First-principles data

Crystal, Case, Functional, Remark, "Average formation energy per adsorbed species at 0.6 per square nanometre, referred to solid tungsten and the gases CH4 and H2 [eV]", "Average formation energy per adsorbed species at 1.7 per square nanometre, referred to solid tungsten and the gases CH4 and H2 [eV]", "Average formation energy per adsorbed species at 2.2 per square nanometre, referred to solid tungsten and the gases CH4 and H2 [eV]", "Average formation energy per adsorbed species at 2.8 per square nanometre, referred to solid tungsten and the gases CH4 and H2 [eV]", "Average formation energy per adsorbed species at 3.4 per square nanometre, referred to solid tungsten and the gases CH4 and H2 [eV]", "Average formation energy per adsorbed species at 3.9 per square nanometre, referred to solid tungsten and the gases CH4 and H2 [eV]"
adlayer of WCp on W(110), 1.78 nm² cell, optB88-vdW//rev-vdW-DF2, not checked against measurements, 4.74, 4.33, 4.42, 4.40, 4.46, 4.68